GaAs in F-43m, As on Ga's site at the Ga core of the 90° Shockley partial, Burgers vector 1/6⟨112⟩, line along ⟨110⟩, glide plane (111), core structure: glide set, with the double-period reconstruction, one defect per 16.0 Å of line by DFT (r2SCAN) (remark: not checked against measurements; includes the potential of a charged line, which depends on the cell) => core-site defect level (+2/+1) above bulk Ev 0.59 eV
carborundum in #186, substitutional Ga on the Si site at the C core of the basal 90° Shockley partial dislocation, 4H polytype, Burgers vector 1/3⟨1-100⟩, line along ⟨11-20⟩, glide plane (0001), core structure: glide set, with the double-period reconstruction, one defect per 12.3 Å of line by DFT (r2SCAN) (remark: not checked against measurements) => (0/-1) transition level above the bulk valence band maximum for the defect in bulk material 0.13 eV
Ge in Fd-3m, interstitial N at the 30° Shockley partial, Burgers vector 1/6⟨112⟩, line along ⟨110⟩, glide plane (111), core structure: glide set, with its core atoms paired along the line, one defect per 16.1 Å of line by DFT (r2SCAN) (remark: not checked against measurements) => (+1/-1) transition level above the bulk valence band maximum for the defect in bulk material 0.11 eV
InP in F-43m, In on P's site at the P core of the perfect 60° dislocation, Burgers vector 1/2⟨110⟩, line along ⟨110⟩, glide plane (111), core structure: glide set, with a 5/7 ring and a single period, one defect per 16.7 Å of line by DFT (r2SCAN) (remark: not checked against measurements; includes the potential of a charged line, which depends on the cell) => core-site defect level (+2/+1) above bulk Ev 0.67 eV